H loss from Si3H8* to give SiH3SiH2SiH2* and H* on the Si-terminated (112) facet of tetragonal-phase WSi2 already carrying 8.0 Cl adatoms per nm², 1.24 nm² cell
functional: RPBE//rev-vdW-DF2
remark: the layer has a lower arrangement that the search missed; the surface itself rearranges; counts from the reactant's rearranged layer; the top may be too high, as its layer is in a higher form than the reactant's; may include a further rebuilding of the surface; it binds differently on the clean surface
ΔETS relative to the clean surface (gas-phase reference for both): 1.16 eV

a shorted capacitor of tetragonal (P4mm) PbZr0.5Ti0.5O3 (001) between Au(001) electrodes, 17 cation planes thick, ending in (Zr,Ti)O2, ordered alloy, fcc Au strained to fit the film, abrupt single-domain model, at the interface that the polarization points away from
functional: r2SCAN+rVV10
remark: not checked against measurements
number of contacts per unit area between film O and electrode Au atoms: 12.6 per nm²
min. contact length (film O to electrode Au): 2.24 Å
average O–Au contact length (O in the film, Au in the electrode): 2.24 Å
number of contacts per unit area between film Zr and electrode Au atoms: 12.6 per nm²
min. contact length (film Zr to electrode Au): 3.19 Å
average Zr–Au contact length (Zr in the film, Au in the electrode): 3.19 Å

clean NiAl(110), surface Al atom (bonded to 6 Ni and 3 Al, and to Cl of the adsorbate; 0.1 Å above the adsorbate-free surface's top heavy atom) beside intact adsorbed WOCl4, coverage 1.08 per nm²
functional: PBEsol ΔSCF on r2SCAN+rVV10 geometries
remark: its lab check passed, but had no case like this; partly dissociated, with a bond stretched by over 18%
EB(Al 2p3/2) − EB(substrate Al 2p3/2): 0.43 eV

H-terminated Ge(100)-(2×1) (one H per dimer atom), etch step (*Ge)GeF3 → *GeF + GeF2(g) (GeF2 leaving; once the site has reacted with 2 HF), 1.28 nm² cell
functional: transition-state theory on HSE06-D3(BJ)//r2SCAN+rVV10 with a ωB97M-V cluster correction
remark: r2SCAN+rVV10 missed its lab check on barriers
log₁₀[k(25 °C)/s⁻¹] for the barrier-crossing step: -4.0
log₁₀[k(250 °C)/s⁻¹] for the barrier-crossing step: 3.5
log₁₀[k(600 °C)/s⁻¹] for the barrier-crossing step: 7.5

a Ge dangling bond (backed by three Ge) with added OH near the interface of SiO2 on Ge(001), 1.0 Å into the Ge from interface 2
functional: HISS
remark: one site in one model; shallow levels aren't counted; a lower structure may be missing; its depth differs with its charge
charge state stable for all Fermi levels in the Ge band gap: 0.00 e

amorphous In-Zn mixed oxide with a molar In-to-Zn ratio of 2:1, O atom (neighbours In at 2.15 Å (which has 6 O), In at 2.16 Å (5 O), In at 2.22 Å (6 O), Zn at 2.39 Å (5 O)), defect-free, quenched sample 5, 1 eV broadening, energy scale calibrated to ZnO's measured peak
functional: r2SCAN with a full core hole
remark: such values missed their lab check; a learned potential made the glass
O K-edge absorption onset at a cross section of 0.25 Mb: 531.10 eV
O K-edge XAS centroid (528–548 eV): 538.09 eV
O K-edge XAS peak position (1st of 3 peaks): 533.0 eV
O K-edge absorption peak energy (2nd of 3 peaks): 537.9 eV
position of the 3rd of 3 oxygen K-edge X-ray absorption peaks: 544.1 eV

α-Al2O3 (space group R-3c), Ca on Al's site next to Si on Al's site, charge +2, spin 1, about C1 symmetry, nucleus: O with 4 Al at 1.87 to 2.20 Å and 1 O at 2.15 Å, with the most spin
functional: hybrid DFT (HSE06)
p-projected spin magnetization within the atom's PAW sphere: 0.460 electrons

adsorbed Si3H8 on CoSi(100) (mixed Co/Si termination, Cl precoverage 8.5 nm⁻²), 1.17 nm² cell
functional: r2SCAN+rVV10//rev-vdW-DF2
remark: the same calculation in rev-vdW-DF2 missed its lab check on clean surfaces; the surface itself rearranges; it may split as it lands; the slab's lower magnetic state isn't used
Ead (negative = bound): -0.40 eV

the reactant complex of the gas-phase oxidative addition Mo(CH2CHCHCH2)2 + HCl → MoH(CH2CHCHCH2)2Cl, triplet
functional: PW6B95-D3(BJ)//ωB97X-D3(BJ)
remark: not checked against measurements
298 K enthalpy referenced to the isolated reactants: -6.1 kJ mol⁻¹

(110) face of rutile SnO2 without adsorbates, reaction Sn* + 4 iPrOH(g) → Sn vacancy holding 4 H + Sn(OiPr)4(g) at a top Sn atom (originally bonded to 5 O), 1.29 nm² cell
functional: r2SCAN+rVV10
remark: this method missed its lab check on which materials etch; sensitive to the slab's thickness
overall reaction energy per removed atom: -0.63 eV

amorphous SiO2 film on amorphous InGaZnO4, added F atom (bonded to 1 Si at 1.61 Å; 0.4 Å into the amorphous InGaZnO4 from the interface) at an O vacancy with added H and F (charge +2; 0.3 Å into the amorphous InGaZnO4 from the interface) in a stack
functional: PBEsol ΔSCF on HSE06 geometries
remark: atoms' shifts narrowly missed their lab check; one small model of the interface; includes a wider rearrangement of the stack
F 1s BE vs. amorphous InGaZnO4 VBM (calibrated to one measured line): 685.31 eV

GaN, molybdenum atom occupying a gallium lattice site, charge +1, spin 1, about C3v symmetry, nucleus: Mo with 4 N at 1.97 to 2.02 Å, part of the defect and with the most spin
functional: hybrid DFT (HSE06)
remark: transition-metal guests' couplings missed their lab check; the orbital term is left out, and may be large
smallest-magnitude principal component of the molybdenum-95 hyperfine interaction: 60.4 MHz
middle-magnitude principal component of the molybdenum-95 hyperfine interaction: 73.4 MHz
⁹⁵Mo hyperfine A-tensor eigenvalue with the largest absolute value: 73.4 MHz
core contribution to the Fermi contact term of ⁹⁵Mo: 16.3 MHz

Ir(EtCp)(chd) adsorbed on Ir(111) precovered with 5.6 CO per nm², 1.61 nm² cell, chd: 1,3-cyclohexadiene
functional: RPBE//rev-vdW-DF2
remark: the same calculation in rev-vdW-DF2 missed its lab check on clean surfaces
Ead (negative = bound): 0.87 eV
change in E_ads with respect to the pristine surface (positive = less strongly bound): 0.32 eV

amorphous In-Ga-Zn-O (In:Ga:Zn = 2:1:3), Zn atom (bonded to 4 O; 2.77 Å from the defect) at an O vacancy holding one H (charge +1; as H on metal; the missing O was bonded to 3 In and 1 Zn; nearest metals In at 2.0 Å, In at 2.1 Å, Zn at 2.5 Å, In at 2.6 Å and Zn at 3.2 Å)
functional: HSE06 on r2SCAN geometries
remark: such values missed their lab check; a learned potential made the glass; the sign means little, as η is near 1
⁶⁷Zn NQCC (C_Q): 20.8 MHz

clean (110) surface of copper, surface Cu atom (bonded to 7 Cu, and to Cl and Mo of the adsorbate; level with the adsorbate-free surface's top heavy atom) beside the adsorbed product of the step MoO2Cl2 → MoO2Cl* + Cl*, coverage 0.93 per nm²
functional: r2SCAN+rVV10
remark: not fully relaxed in its magnetic state; the product may have lower forms
smallest bonded Cu–Cu distance: 2.43 Å
d_max(Cu–Cu): 2.66 Å
surface–adsorbate Cu–Cl bond length: 2.36 Å
surface–adsorbate Cu–Mo bond length: 2.62 Å

amorphous Ta2O5 bearing 4.7 OH groups per square nanometer, C atom (bonded to 3 H and C) of intact adsorbed EtOH, coverage 0.79 per nm²
functional: HSE06 ΔSCF on r2SCAN+rVV10 geometries
remark: not checked against measurements; one small patch, and a learned potential made the glass; the surface is metastable, as it has a lower form
C 1s XPS binding-energy shift relative to C bonded to 3 H and C in ethanol vapor: -0.77 eV

acid hydrolysis of the Si–F bond in Si(SiH3)3–F (a cluster model of halogen-etched silicon) by H3O⁺ in aqueous solution, 6 further explicit waters, etchant at 1 mol/L, an alternative to the lowest path found, associative path
functional: LC-ωPBE-D3(BJ)/SMD//B3LYP-D4
remark: this method missed its lab check; rough, as a constrained structure stands in for a saddle; probably too high, as the hydronium must stay beside the bond
maximum Gibbs energy rise from the reactants or any minimum to a later transition state at 25 °C: 62.8 kJ mol⁻¹

substrate-free 1L 2H-WSe2 containing an intralayer Nb interstitial
functional: hybrid DFT (HSE06)
remark: the same atoms are lower as another defect; not checked against measurements
E_form (neutral, bcc Nb reference): 4.57 eV

Ni_Si in TiSi(210) (Si/Ti-terminated, site depth 5.0 Å), axes b < c < a
functional: RPBE on rescaled rev-vdW-DF2 geometries
remark: the same calculation in rev-vdW-DF2 missed its lab check on pure metals
substitutional formation energy referenced to ferromagnetic solid Ni and to solid Si: 0.79 eV

a regular Si-N bond near the interface of nitrided SiO2 on the polar faces of 4H-SiC, 0.3 Å into the amorphous SiO2 from interface 1, the Si face, (0001), of 4H-SiC against nitrided SiO2, total charge 0, reaction: Si-N + HF → Si-F + H-N
functional: HISS
remark: one path at one site in one model; an end point may not be fully relaxed; more than one step, with one saddle converged; not checked against measurements
activation energy of the reverse reaction: 0.97 eV

amorphous-phase Ga2O3, Ga atom (bonded to 4 O; 3.52 Å from the defect) at interstitial H (charge -1; as a hydroxyl; nearest metals Ga at 2.4 Å, Ga at 2.6 Å, Ga at 2.6 Å, Ga at 2.7 Å and Ga at 2.8 Å)
functional: LAK on r2SCAN geometries
remark: such values missed their lab check; a learned potential made the glass; metals trap two of the electrons; includes a lasting rearrangement of the glass
⁷¹Ga C_Q: -17.9 MHz

monoclinic HfO2 (space group P21/c), iridium interstitial, charge 0, spin 1/2, about C1 symmetry, nucleus: Hf with 7 O at 2.09 to 2.27 Å and 1 Ir at 2.55 Å, 2.55 Å from the atom with the most spin
functional: hybrid DFT (HSE06)
remark: hardly checked against measurements for such a metal; this charge is never the stable one; the isotropic part lacks core polarization
¹⁷⁷Hf principal hyperfine coupling constant (smallest in magnitude): 20.3 MHz
¹⁷⁷Hf A-tensor eigenvalue of intermediate magnitude: 21.9 MHz
hafnium-177 hyperfine interaction tensor eigenvalue farthest from zero: 36.0 MHz

InGaZnO4 in a low-density amorphous state at 5.53 g/cm³, O atom (neighbours Ga at 1.81 Å (which has 4 O), Ga at 1.83 Å (4 O), In at 2.18 Å (6 O)), defect-free, quenched sample 5, 1 eV broadening, energy scale calibrated to ZnO's measured peak
functional: r2SCAN with a full core hole
remark: not checked against measurements; a learned potential made the glass
X-ray absorption cross-section σ at O K-edge peak 1 of 3: 0.87 Mb
O K-edge XAS peak cross-section (peak 2 of 3): 1.04 Mb
absolute height of the 3rd of 3 oxygen K-edge absorption peaks: 0.37 Mb

protonolysis reaction NbCl4F(g) + HF(g) → NbCl3F2(g) + HCl(g)
functional: PBE0-D3(BJ)//ωB97X-D3(BJ)
remark: the same calculation in ωB97M-V missed its lab check on activation energies
enthalpy barrier at 298 K with respect to the free reactants on the singlet potential energy surface: -0.2 kJ mol⁻¹

formation of Al(CH3CH(CH2)CH3)3Cl* and RuCl3* from Al(CH3CH(CH2)CH3)3* and RuCl4* on the Al termination of RuAl(100)
functional: rev-vdW-DF2
remark: further bonds break past the saddle
length of the breaking Ru-Cl bond in the transition state: 3.24 Å
Al-Cl bond length in the transition state (forming bond): 4.12 Å
absolute value of the transition-state imaginary frequency, frozen slab: 75 cm-1
net atomic Bader charges summed over the adsorbate in the transition state: -3.71 e
ZPE(TS) − ZPE(reactant state): -0.01 eV

diamond (C), pair made of substitutional nitrogen and substitutional tin, charge -1, atom: Sn with 1 N at 1.84 Å and 8 C at 1.90 to 2.55 Å, part of the defect
functional: r2SCAN ΔSCF
remark: such values missed their lab check, which had only other elements; one k-point can split like atoms by about 0.3 eV
Sn 3d BE shift referenced to the tin-on-carbon defect with charge 0: -1.11 eV
Sn 3d BE shift due to initial-state effects, relative to the Sn-on-C defect at q = 0: -1.16 eV
final-state component of the Sn 3d CLS (vs. Sn_C with q = 0): 0.05 eV

4H-SiC(0001), with one H on each top Si atom, reaction Si-H* + WF6 → Si-WF5* + HF (ligand exchange on a hydrogen-ended surface), 0.98 nm² cell
functional: transition-state theory on HSE06-D3(BJ)//r2SCAN+rVV10
remark: not checked against measurements; a lower path may exist; on the hexagonally stacked one of this polytype's two terraces
log10 surface reaction rate constant (s⁻¹, from the adsorbed state, 300 °C): -13.7
log10 surface reaction rate constant (s⁻¹, from the adsorbed state, 400 °C): -9.8

bixbyite In2O3 (space group Ia-3), pair made of a gallium atom occupying an indium lattice site and a nitrogen atom occupying an oxygen lattice site, charge +2, C1 symmetry, local vibrational mode: the highest of 2, mainly a stretch of O-N
functional: PBEsol at r2SCAN's lattice
remark: its lab check passed, but had no case like this
ν_harm: 1084 cm-1

clean β-Si3N4(10-10) surface, N atom (bonded to 2 C and Si, and to Si of the surface) of intact adsorbed SiMe3(NMe2), coverage 0.76 per nm²
functional: r2SCAN ΔSCF on r2SCAN+rVV10 geometries
remark: not checked against measurements; a bond of the surface opens
N 1s core-level shift (CLS) from the N site with 2 C and one Si as nearest neighbors in an isolated DMATMS molecule: 2.79 eV
N 1s BE shift (initial-state only, vs. N bound to 2 C and Si in TMSDMA gas): 4.17 eV
N 1s binding energy shift due to final-state screening (reference: nitrogen attached to 2 C and one Si in an isolated SiMe3(NMe2) molecule): -1.38 eV

amorphous SiO2 with 4.1 OH per nm², band of the O-H stretch of hydrogen-bonded OH bonded to Si (one mode per cell) at the reacting site before the step O-H* + O-Ru(C5H5)* → (O)2Ru* + CpH (earlier: RuCp2 binds at O-H and loses Cp as CpH), 1.5 nm² cell
functional: DFT-PBEsol
remark: one small patch, and a learned potential made the glass
average length of the stretching bonds: 0.991 Å

GaP, zirconium atom occupying a gallium lattice site, charge -1, spin 1, about Td symmetry, nucleus: P with 4 Ga at 2.35 to 2.36 Å, 5.98 Å from the atom with the most spin, mean of 12 alike
functional: PBEsol on HSE06 geometries
remark: a mean over unlike nuclei or directions
net unpaired spin inside the atomic Voronoi polyhedron: 0.009 electrons

aqueous cleavage of the Si-O bond of Si(OH)3-OC2H5 (a cluster model of deposited SiO2) by water, 3 further explicit waters, in pure water, associative path
functional: LC-ωPBE-D3(BJ)/SMD//B3LYP-D4
remark: this method missed its lab check; the change with temperature is unreliable
log10 of the Eyring rate constant per bond (s⁻¹) in pure water at 80 °C: -2.6
log10 of the Eyring rate constant per bond (s⁻¹) in pure water at 160 °C: -1.7